Computed values

Q: What does scalar-relativistic MP2 give for an isolated neutral Ag–La atom pair (zero of energy at infinitely separated atoms, lowest electronic state obtained) (remark: not checked against measurements)?
A: The two-body interaction energy at 0.6 Å separation is 1965.4 eV, the two-body interaction energy at 0.7 Å separation is 1142.5 eV, the two-body interaction energy at 0.8 Å separation is 711.4 eV, the two-body interaction energy at 0.9 Å separation is 443.1 eV, the two-body interaction energy at 1 Å separation is 274.3 eV and the two-body interaction energy at 1.1 Å separation is 171.3 eV.

Q: What does scalar-relativistic r²SCAN give for an isolated neutral Fe–Ru atom pair (zero of energy at infinitely separated atoms, lowest electronic state obtained) (remark: not checked against measurements)?
A: The two-body interaction energy at 2 Å separation is -2.404 eV.

Task: estimate the scalar-relativistic ωB97M-V result for an isolated pair of neutral Na and Zn atoms (lowest electronic state found, relative to the separate atoms) (remark: not checked against measurements).
Answer: two-body interaction energy at 1.6 Å separation 5.997 eV, two-body interaction energy at 1.8 Å separation 3.332 eV, two-body interaction energy at 2 Å separation 1.826 eV, two-body interaction energy at 2.2 Å separation 0.953 eV, two-body interaction energy at 2.4 Å separation 0.455 eV and two-body interaction energy at 2.6 Å separation 0.182 eV

Q: What does scalar-relativistic Hartree-Fock give for an isolated pair of neutral F and Mn atoms (lowest electronic state found, relative to the separate atoms) (remark: not checked against measurements)?
A: The two-body interaction energy at 0.125 Å separation is 10969.9 eV, the two-body interaction energy at 0.15 Å separation is 7955.4 eV, the two-body interaction energy at 0.2 Å separation is 4531.4 eV, the two-body interaction energy at 0.25 Å separation is 2809.4 eV, the two-body interaction energy at 0.3 Å separation is 1871.6 eV and the two-body interaction energy at 0.35 Å separation is 1313.3 eV.

Task: estimate the scalar-relativistic LDA result for an isolated neutral Be–S atom pair (zero of energy at infinitely separated atoms, lowest electronic state obtained) (remark: not checked against measurements).
Answer: two-body interaction energy at 1.3 Å separation 0.677 eV, two-body interaction energy at 1.4 Å separation -1.897 eV and two-body interaction energy at 1.5 Å separation -3.397 eV

Task: estimate the scalar-relativistic CCSD(T) result for an isolated neutral Be–Rb atom pair (zero of energy at infinitely separated atoms, lowest electronic state obtained) (remark: not checked against measurements).
Answer: two-body interaction energy at 0.35 Å separation 935.3 eV, two-body interaction energy at 0.4 Å separation 676.7 eV, two-body interaction energy at 0.45 Å separation 495.9 eV, two-body interaction energy at 0.5 Å separation 370.6 eV, two-body interaction energy at 0.6 Å separation 220.5 eV and two-body interaction energy at 0.7 Å separation 141.8 eV

Q: What does scalar-relativistic Hartree-Fock give for an isolated neutral B–Pb atom pair (zero of energy at infinitely separated atoms, lowest electronic state obtained) (remark: not checked against measurements; lacks spin-orbit coupling, which matters here)?
A: The two-body interaction energy at 1.4 Å separation is 11.54 eV, the two-body interaction energy at 1.5 Å separation is 7.441 eV, the two-body interaction energy at 1.6 Å separation is 4.520 eV, the two-body interaction energy at 1.8 Å separation is 0.704 eV and the two-body interaction energy at 2 Å separation is -0.818 eV.

Task: estimate the scalar-relativistic CCSD(T) result for an isolated neutral N–Pb atom pair (zero of energy at infinitely separated atoms, lowest electronic state obtained) (remark: not checked against measurements; lacks spin-orbit coupling, which matters here).
Answer: two-body interaction energy at 0.8 Å separation 184.0 eV, two-body interaction energy at 0.9 Å separation 114.3 eV, two-body interaction energy at 1 Å separation 71.42 eV, two-body interaction energy at 1.1 Å separation 44.14 eV, two-body interaction energy at 1.2 Å separation 26.49 eV and two-body interaction energy at 1.3 Å separation 15.08 eV

Q: What does scalar-relativistic CCSD(T) give for an isolated neutral Ga–Rb atom pair (zero of energy at infinitely separated atoms, lowest electronic state obtained) (remark: not checked against measurements)?
A: The two-body interaction energy at 2.6 Å separation is 0.320 eV and the two-body interaction energy at 2.8 Å separation is 0.042 eV.

Task: estimate the scalar-relativistic r²SCAN result for an isolated neutral Ne–W atom pair (zero of energy at infinitely separated atoms, lowest electronic state obtained) (remark: not checked against measurements; lacks spin-orbit coupling, which matters here).
Answer: two-body interaction energy at 2.4 Å separation 0.418 eV, two-body interaction energy at 2.6 Å separation 0.217 eV, two-body interaction energy at 2.8 Å separation 0.108 eV and two-body interaction energy at 3 Å separation 0.049 eV

Task: estimate the scalar-relativistic Hartree-Fock result for an isolated neutral Fe–Tl atom pair (zero of energy at infinitely separated atoms, lowest electronic state obtained) (remark: not checked against measurements).
Answer: two-body interaction energy at 0.8 Å separation 466.7 eV and two-body interaction energy at 0.9 Å separation 291.2 eV

Task: estimate the scalar-relativistic ωB97M-V result for an isolated neutral Ti–Zn atom pair (zero of energy at infinitely separated atoms, lowest electronic state obtained) (remark: not checked against measurements).
Answer: two-body interaction energy at 0.2 Å separation 11980.3 eV, two-body interaction energy at 0.25 Å separation 7276.3 eV, two-body interaction energy at 0.3 Å separation 4693.7 eV, two-body interaction energy at 0.35 Å separation 3200.4 eV, two-body interaction energy at 0.4 Å separation 2283.1 eV and two-body interaction energy at 0.45 Å separation 1633.4 eV

Task: estimate the scalar-relativistic ωB97M-V result for an isolated neutral Ca–La atom pair (zero of energy at infinitely separated atoms, lowest electronic state obtained) (remark: not checked against measurements).
Answer: two-body interaction energy at 0.6 Å separation 1042.3 eV, two-body interaction energy at 0.7 Å separation 620.5 eV, two-body interaction energy at 0.8 Å separation 395.7 eV, two-body interaction energy at 0.9 Å separation 264.7 eV, two-body interaction energy at 1 Å separation 179.4 eV and two-body interaction energy at 1.1 Å separation 120.2 eV

Q: What does scalar-relativistic Hartree-Fock give for an isolated pair of neutral Ti and Ge atoms (lowest electronic state found, relative to the separate atoms) (remark: not checked against measurements)?
A: The two-body interaction energy at 1.2 Å separation is 46.61 eV, the two-body interaction energy at 1.3 Å separation is 31.10 eV, the two-body interaction energy at 1.4 Å separation is 21.17 eV, the two-body interaction energy at 1.5 Å separation is 14.56 eV, the two-body interaction energy at 1.6 Å separation is 9.984 eV and the two-body interaction energy at 1.8 Å separation is 4.785 eV.

Task: estimate the scalar-relativistic Hartree-Fock result for an isolated neutral Cd–I atom pair (zero of energy at infinitely separated atoms, lowest electronic state obtained) (remark: not checked against measurements).
Answer: two-body interaction energy at 1.4 Å separation 53.72 eV, two-body interaction energy at 1.5 Å separation 35.95 eV, two-body interaction energy at 1.6 Å separation 24.09 eV, two-body interaction energy at 1.8 Å separation 10.46 eV, two-body interaction energy at 2 Å separation 3.914 eV and two-body interaction energy at 2.2 Å separation 0.802 eV

Q: What does scalar-relativistic LDA give for an isolated pair of neutral He and Ca atoms (lowest electronic state found, relative to the separate atoms) (remark: not checked against measurements)?
A: The two-body interaction energy at 0.05 Å separation is 8185.9 eV, the two-body interaction energy at 0.07 Å separation is 5227.0 eV, the two-body interaction energy at 0.1 Å separation is 3118.8 eV, the two-body interaction energy at 0.125 Å separation is 2207.8 eV, the two-body interaction energy at 0.15 Å separation is 1647.1 eV and the two-body interaction energy at 0.2 Å separation is 1016.6 eV.

Task: estimate the scalar-relativistic ωB97M-V result for an isolated neutral Kr–Re atom pair (zero of energy at infinitely separated atoms, lowest electronic state obtained) (remark: not checked against measurements; lacks spin-orbit coupling, which matters here).
Answer: two-body interaction energy at 3 Å separation 0.297 eV, two-body interaction energy at 3.25 Å separation 0.130 eV, two-body interaction energy at 3.5 Å separation 0.043 eV and two-body interaction energy at 3.75 Å separation 0.001 eV

Task: estimate the scalar-relativistic MP2 result for an isolated neutral O–Sn atom pair (zero of energy at infinitely separated atoms, lowest electronic state obtained) (remark: not checked against measurements).
Answer: two-body interaction energy at 1.1 Å separation 37.21 eV, two-body interaction energy at 1.2 Å separation 19.59 eV, two-body interaction energy at 1.3 Å separation 8.414 eV, two-body interaction energy at 1.4 Å separation 1.561 eV, two-body interaction energy at 1.5 Å separation -2.477 eV and two-body interaction energy at 1.6 Å separation -4.717 eV

Q: What does scalar-relativistic PBE0 give for an isolated neutral He–Nb atom pair (zero of energy at infinitely separated atoms, lowest electronic state obtained) (remark: not checked against measurements)?
A: The two-body interaction energy at 0.7 Å separation is 74.48 eV, the two-body interaction energy at 0.8 Å separation is 47.18 eV, the two-body interaction energy at 0.9 Å separation is 30.64 eV, the two-body interaction energy at 1 Å separation is 19.83 eV, the two-body interaction energy at 1.1 Å separation is 12.69 eV and the two-body interaction energy at 1.2 Å separation is 7.974 eV.

Task: estimate the scalar-relativistic r²SCAN result for an isolated neutral Ne–Pd atom pair (zero of energy at infinitely separated atoms, lowest electronic state obtained) (remark: not checked against measurements).
Answer: two-body interaction energy at 1.1 Å separation 45.56 eV, two-body interaction energy at 1.2 Å separation 28.50 eV, two-body interaction energy at 1.3 Å separation 17.71 eV, two-body interaction energy at 1.4 Å separation 10.96 eV, two-body interaction energy at 1.5 Å separation 6.755 eV and two-body interaction energy at 1.6 Å separation 4.153 eV

Q: What does scalar-relativistic MP2 give for an isolated neutral Ar–Ti atom pair (zero of energy at infinitely separated atoms, lowest electronic state obtained) (remark: not checked against measurements)?
A: The two-body interaction energy at 2 Å separation is 2.251 eV, the two-body interaction energy at 2.2 Å separation is 1.233 eV, the two-body interaction energy at 2.4 Å separation is 0.757 eV, the two-body interaction energy at 2.6 Å separation is 0.500 eV, the two-body interaction energy at 2.8 Å separation is 0.335 eV and the two-body interaction energy at 3 Å separation is 0.218 eV.

Q: What does scalar-relativistic ωB97M-V give for an isolated neutral Zn–Sb atom pair (zero of energy at infinitely separated atoms, lowest electronic state obtained) (remark: not checked against measurements)?
A: The two-body interaction energy at 2.2 Å separation is 0.627 eV, the two-body interaction energy at 2.4 Å separation is 0.156 eV and the two-body interaction energy at 2.6 Å separation is -0.104 eV.

Q: What does scalar-relativistic r²SCAN give for an isolated neutral Ti–Mn atom pair (zero of energy at infinitely separated atoms, lowest electronic state obtained) (remark: not checked against measurements)?
A: The two-body interaction energy at 0.5 Å separation is 1026.8 eV, the two-body interaction energy at 0.6 Å separation is 527.6 eV and the two-body interaction energy at 0.7 Å separation is 278.6 eV.

Q: What does scalar-relativistic PBE0 give for an isolated neutral Ni–W atom pair (zero of energy at infinitely separated atoms, lowest electronic state obtained) (remark: not checked against measurements; lacks spin-orbit coupling, which matters here)?
A: The two-body interaction energy at 1.6 Å separation is 4.795 eV, the two-body interaction energy at 1.8 Å separation is 0.502 eV and the two-body interaction energy at 2 Å separation is -1.014 eV.

Task: estimate the scalar-relativistic ωB97M-V result for an isolated neutral Tc–Tl atom pair (zero of energy at infinitely separated atoms, lowest electronic state obtained) (remark: not checked against measurements).
Answer: two-body interaction energy at 0.4 Å separation 7901.3 eV, two-body interaction energy at 0.45 Å separation 5510.4 eV, two-body interaction energy at 0.5 Å separation 3946.4 eV, two-body interaction energy at 0.6 Å separation 2176.4 eV, two-body interaction energy at 0.7 Å separation 1265.3 eV and two-body interaction energy at 0.8 Å separation 748.0 eV

Task: estimate the scalar-relativistic PBE0 result for an isolated neutral Au–Bi atom pair (zero of energy at infinitely separated atoms, lowest electronic state obtained) (remark: not checked against measurements; lacks spin-orbit coupling, which matters here).
Answer: two-body interaction energy at 1.2 Å separation 171.9 eV, two-body interaction energy at 1.3 Å separation 112.2 eV, two-body interaction energy at 1.4 Å separation 72.41 eV, two-body interaction energy at 1.5 Å separation 46.16 eV, two-body interaction energy at 1.6 Å separation 29.01 eV and two-body interaction energy at 1.8 Å separation 10.41 eV

Task: estimate the scalar-relativistic LDA result for an isolated neutral Fe–Rb atom pair (zero of energy at infinitely separated atoms, lowest electronic state obtained) (remark: not checked against measurements).
Answer: two-body interaction energy at 1.2 Å separation 41.52 eV, two-body interaction energy at 1.3 Å separation 25.73 eV, two-body interaction energy at 1.4 Å separation 15.71 eV, two-body interaction energy at 1.5 Å separation 9.395 eV, two-body interaction energy at 1.6 Å separation 5.495 eV and two-body interaction energy at 1.8 Å separation 1.813 eV

Q: What does scalar-relativistic CCSD(T) give for an isolated neutral Na–S atom pair (zero of energy at infinitely separated atoms, lowest electronic state obtained) (remark: not checked against measurements)?
A: The two-body interaction energy at 0.4 Å separation is 850.6 eV, the two-body interaction energy at 0.45 Å separation is 652.3 eV, the two-body interaction energy at 0.5 Å separation is 503.4 eV, the two-body interaction energy at 0.6 Å separation is 283.5 eV, the two-body interaction energy at 0.7 Å separation is 163.8 eV and the two-body interaction energy at 0.8 Å separation is 99.19 eV.

Q: What does scalar-relativistic CCSD(T) give for an isolated neutral F–Cs atom pair (zero of energy at infinitely separated atoms, lowest electronic state obtained) (remark: not checked against measurements)?
A: The two-body interaction energy at 1.8 Å separation is -2.713 eV and the two-body interaction energy at 2 Å separation is -4.424 eV.

Q: What does scalar-relativistic CCSD(T) give for an isolated pair of neutral N and Na atoms (lowest electronic state found, relative to the separate atoms) (remark: not checked against measurements)?
A: The two-body interaction energy at 0.7 Å separation is 73.03 eV, the two-body interaction energy at 0.8 Å separation is 45.26 eV, the two-body interaction energy at 0.9 Å separation is 29.59 eV, the two-body interaction energy at 1 Å separation is 20.16 eV, the two-body interaction energy at 1.1 Å separation is 14.03 eV and the two-body interaction energy at 1.2 Å separation is 9.798 eV.

Task: estimate the scalar-relativistic MP2 result for an isolated neutral P–S atom pair (zero of energy at infinitely separated atoms, lowest electronic state obtained) (remark: not checked against measurements).
Answer: two-body interaction energy at 1.5 Å separation 0.765 eV, two-body interaction energy at 1.6 Å separation -1.985 eV and two-body interaction energy at 1.8 Å separation -4.141 eV

Q: What does scalar-relativistic PBE0 give for an isolated neutral H–Si atom pair (zero of energy at infinitely separated atoms, lowest electronic state obtained) (remark: not checked against measurements)?
A: The two-body interaction energy at 0.05 Å separation is 2939.2 eV, the two-body interaction energy at 0.07 Å separation is 1894.5 eV, the two-body interaction energy at 0.1 Å separation is 1145.1 eV, the two-body interaction energy at 0.125 Å separation is 811.7 eV, the two-body interaction energy at 0.15 Å separation is 600.1 eV and the two-body interaction energy at 0.2 Å separation is 358.1 eV.